Simulation summary

ZnCd5Te6 [P31m, no. 157], neutral tellurium-site vacancy (site 1 of 3), 36-atom cell by DFT (PBEsol) -> mean outward displacement of first-shell atoms from the defect site -0.319 angstrom, maximum host-atom displacement 1.203 angstrom
TiPtSi2 [Pm, no. 6], neutral antisite platinum on the titanium sublattice (site 2 of 4), 32-atom cell by DFT (PBEsol) -> mean outward displacement of first-shell atoms from the defect site -0.004 angstrom, maximum host-atom displacement 0.092 angstrom